Simulation summary

altaite (PbTe), uniaxial strain ε = +3.6% along [111] | hybrid DFT (HSE06) | calculated smallest direct gap 1.133 eV | energy relative to the unstrained cell 5.929 meV/atom | uniaxial stress, positive in tension 1.565 GPa [experiment: unstrained PbTe (rocksalt, Fm-3m): smallest direct gap = 0.32 eV (300 K)]